trigonal GaCCl in P-3m1, No. 164 / PBE / density of states within about 0.4 eV of the Fermi level: 0.127 states/eV per atom
germanium, substitutional As atom ($\mathrm{As_{Ge}}$), 3.12% As / PBEsol / density of states within about 0.4 eV of the Fermi level: 0.186 states/eV per atom
Ti3CN2 in P-3m1, neutral C vacancy, 24-atom cell / PBE / density of states within about 0.4 eV of the Fermi level: 0.394 states/eV per atom
monoclinic Ti$_{4}$MoN$_{5}$ in C2/m, No. 12, neutral vacant Ti site ($\mathrm{Va_{Ti}}$) (site 2 of 2), 30-atom cell / r2SCAN / density of states within about 0.4 eV of the Fermi level: 0.326 states/eV per atom
orthorhombic CdTiH$_{3}$F$_{3}$ in Pmmm, No. 47, O dopant on a F site ($\mathrm{O_{F}}$) (1-fold site), 16.7% O / r2SCAN (remark: doubtful) / density of states within about 0.4 eV of the Fermi level: 0.069 states/eV per atom
BiTaN2S in P-6m2, Pb substituting for Bi, 1 in 6 / LDA / density of states within about 0.4 eV of the Fermi level: 0.212 states/eV per atom
ReMoP2As2 in P1 / SCAN / density of states within about 0.4 eV of the Fermi level: 0.256 states/eV per atom
monoclinic NaSn$_{2}$ in C2/m, No. 12, Ge dopant on a Sn site ($\mathrm{Ge_{Sn}}$) (site 2 of 5), 1 in 16 / PBEsol / density of states within about 0.4 eV of the Fermi level: 0.188 states/eV per atom
hexagonal Si$_{5}$C in P-6m2, No. 187 / GFN1-xTB (tight binding) / density of states within about 0.4 eV of the Fermi level: 0.136 states/eV per atom
vanadium diselenide, 2D sheet / rSCAN / density of states within about 0.4 eV of the Fermi level: 0.482 states/eV per atom / spin polarisation near the Fermi level: 68.49 % / largest spin moment on one atom: 1.261 μB
triclinic ordered TiPt$_{3}$Si$_{3.5}$Ge$_{0.5}$ in P1, No. 1, far pair / AM05 / density of states within about 0.4 eV of the Fermi level: 0.501 states/eV per atom
Ca4Li5Al3 in P2/m / r2SCAN+D3(BJ) / density of states within about 0.4 eV of the Fermi level: 0.520 states/eV per atom
rhombohedral Al$_{3}$InSb$_{3}$N in R3m, No. 160 / rev-vdW-DF2 / density of states within about 0.4 eV of the Fermi level: 0.355 states/eV per atom / energy of mixing from In4Sb3N and Al4Sb3N in the P-43m structure: -9.584 meV/atom
monoclinic ordered Hf$_{0.5}$Zr$_{0.5}$STe in Pm, No. 6 / r2SCAN+D3(BJ) / density of states within about 0.4 eV of the Fermi level: 0.129 states/eV per atom
CoNi4Al3Si2 in Amm2 / PBEsol / density of states within about 0.4 eV of the Fermi level: 0.418 states/eV per atom / spin polarisation near the Fermi level: -4.05 % / largest spin moment on one atom: 0.289 μB / energy of mixing from CoNi4Al5 and CoNi4Si5 in the Cmmm structure: -48.45 meV/atom
trigonal Ni$_{2}$In$_{3}$ in P-3m1, No. 164 / LDA / density of states within about 0.4 eV of the Fermi level: 0.341 states/eV per atom
MoSi2-type Ti$_{2}$Zn, Cd dopant on a Zn site ($\mathrm{Cd_{Zn}}$), 1 in 9 / LAK / density of states within about 0.4 eV of the Fermi level: 0.722 states/eV per atom
cubic osmium diselenide in Pa-3, No. 205 / PBE (remark: doubtful) / density of states within about 0.4 eV of the Fermi level: 0.080 states/eV per atom
monoclinic HfTaNb$_{4}$N$_{6}$ in Pm, No. 6 / PBEsol / density of states within about 0.4 eV of the Fermi level: 0.279 states/eV per atom
orthorhombic Co$_{3}$Ir in Pmm2, No. 25 / PBE / density of states within about 0.4 eV of the Fermi level: 1.170 states/eV per atom / spin polarisation near the Fermi level: -20.05 % / largest spin moment on one atom: 1.779 μB
Cu in Fm-3m / AM05 / density of states within about 0.4 eV of the Fermi level: 0.319 states/eV per atom
orthorhombic tantalum diboride in Cmmm, No. 65 / LAK / density of states within about 0.4 eV of the Fermi level: 0.317 states/eV per atom
tetragonal MoAl$_{2}$ in P4/mmm, No. 123, W dopant on a Mo site ($\mathrm{W_{Mo}}$), 1 in 12 / r2SCAN+SOC / density of states within about 0.4 eV of the Fermi level: 0.397 states/eV per atom
tetragonal ordered Hf$_{0.25}$Zr$_{0.75}$C in P4/mmm, No. 123 / PBEsol / density of states within about 0.4 eV of the Fermi level: 0.154 states/eV per atom
trigonal ordered CuS$_{0.5}$Se$_{0.5}$ in P3m1, No. 156, neutral vacant S site ($\mathrm{Va_{S}}$) (site 2 of 3), 36-atom cell / LDA / density of states within about 0.4 eV of the Fermi level: 0.415 states/eV per atom
trigonal WMo$_{2}$ in P-3m1, No. 164, Cr dopant on a W site ($\mathrm{Cr_{W}}$), 11.1% Cr / rev-vdW-DF2 / density of states within about 0.4 eV of the Fermi level: 0.632 states/eV per atom
cubic Zr$_{4}$Co$_{7}$Si$_{6}$ in Im-3m, No. 229, neutral Si-on-Co antisite defect ($\mathrm{Si_{Co}}$) (6-fold site), 34-atom cell / SCAN / density of states within about 0.4 eV of the Fermi level: 0.618 states/eV per atom
Ti4C3N in R-3m, neutral Ti vacancy (next to 6 C), 32-atom cell / r2SCAN / density of states within about 0.4 eV of the Fermi level: 0.247 states/eV per atom
fluorite-type PtIn$_{2}$, Bi dopant on an In site ($\mathrm{Bi_{In}}$), 1 in 16 / PW91 / density of states within about 0.4 eV of the Fermi level: 0.426 states/eV per atom
Ta12S12AsSe11 in P31m / r2SCAN+D3(BJ)-ATM (remark: doubtful) / density of states within about 0.4 eV of the Fermi level: 0.634 states/eV per atom
cubic Mo$_{6}$AlSi in Pm-3, No. 200 / WC / density of states within about 0.4 eV of the Fermi level: 0.479 states/eV per atom
rhombohedral ordered Hf$_{0.6}$Zr$_{0.4}$C in R-3m, No. 166, P dopant on a C site ($\mathrm{P_{C}}$) (next to 6 Zr), 20% P / PBE / density of states within about 0.4 eV of the Fermi level: 0.176 states/eV per atom